{"compound": "substrate-free Hf0.5Zr0.5O2 film with a thickness of 6 cation layers, cut parallel to the (100) plane of the polar Pca21 crystal", "system": "polar c axis, Hf/Zr ordered in alternate planes, 1 × 2 lateral cell, clean slab, 1 substitutional Ba at Hf sites with 1 vacant O site per 51 Å² cell, dopants in the middle of the slab", "method": "r²SCAN on r²SCAN+rVV10 geometries", "remark": "not checked against measurements; its sign can depend on which middle layer the dopants took", "Δ(ΔE_vac) on doping (higher minus lower vacuum-level face of the undoped film) [eV]": -0.86}
{"compound": "amorphous ternary oxide containing gallium and zinc in a mole ratio of 2 to 1", "system": "O atom (bonded to 2 Ga and 1 Zn; 3.72 Å from the defect) at interstitial H (charge -1; as a hydroxyl; nearest metals Ga at 2.4 Å, Zn at 2.6 Å, Zn at 2.7 Å, Zn at 3.1 Å and Ga at 3.2 Å)", "method": "r²SCAN", "remark": "such values missed their lab check; a learned potential made the glass; metals trap two of the electrons", "oxygen-17 quadrupolar coupling C_Q [MHz]": 5.33, "EFG asymmetry parameter η": 0.44}
{"compound": "trigonal Ni2Al3", "space_group": "P-3m1, No. 164", "system": "vacancy-mediated migration of scandium, Al sublattice, paired with V_Al, rich limits at the elemental references or the onset of spontaneous vacancy formation, other compounds not considered", "method": "optB86b-vdW on r²SCAN geometries", "remark": "the same calculation in r2SCAN missed its lab check; an upper bound; diffusion in real samples may be far faster", "activation energy of diffusion with equilibrium vacancies, Ni-rich [eV]": 2.45, "activation energy of diffusion with equilibrium vacancies, Al-rich [eV]": 3.48}
{"compound": "La-doped polar orthorhombic HfO2 (Pca2₁) with La on 6.25% of cation sites, compensating vacancies on 1.56% of O sites, and the dopants filling adjacent cation planes normal to b in turn", "system": "Hf30La2O63 cell at its equilibrium lattice parameters", "method": "HSE06 on r²SCAN+rVV10 geometries", "remark": "not checked against measurements", "theoretical band gap E_g (counting any defect levels) [eV]": 5.1}
{"compound": "Si3H8* + F* → SiH3SiH2SiH2* + HF* over Si/Ti-terminated C54-TiSi2(131), axes labelled so that a < b < c", "method": "optB88-vdW//rev-vdW-DF2", "remark": "not checked against measurements; a bond is so stretched that an adsorbate may be little more than its pieces", "Δ_rE for separately adsorbed species [eV]": 0.86}
{"compound": "Ga-substituted wurtzite ZnO (cation-site fraction 4.17%) with compensating cation vacancies (cation-site fraction 2.08%)", "system": "stress-free, single Zn45Ga2O48 special quasirandom structure, collective polarization reversal through the hexagonal-BN-like intermediate", "method": "LDA", "remark": "the same calculation in r2SCAN+rVV10 missed its lab check; real films switch at far lower fields", "ideal coercive field from the steepest point of the switching energy profile, forward [MV/cm]": 18.5, "E_c,int from the path's maximum slope, backward direction [MV/cm]": 16.9}
{"compound": "bare GaN(10-10)", "system": "S atom (in F3S; bonded to 3 F, and to N of the surface) of reacted SF6 (split into F3S (on N), F (on N) and 2 × F (on Ga)), coverage 1.01 per nm²", "method": "r²SCAN ΔSCF on r²SCAN+rVV10 geometries", "remark": "not checked against measurements; other products may be lower; less sure, as electrons probably drifted into a level that the hole pulls down", "S 2p3/2 binding energy shift relative to S bonded to 6 F in gas-phase SF6 [eV]": -7.03, "electronic relaxation part of the sulfur 2p3/2 XPS shift, referenced to S attached to 6 F in SF6 vapour [eV]": -2.83}
{"compound": "H adatom on Ru(0001) precovered with 1.3 hexafluoroacetylacetonate per nm²", "system": "1.59 nm² cell, hfac: hexafluoroacetylacetonate", "method": "RPBE//rev-vdW-DF2", "remark": "the same calculation in rev-vdW-DF2 missed its lab check on clean surfaces; the clean surface's cell may differ in width", "change in adsorption energy relative to the clean surface (positive = weaker binding) [eV]": 0.01}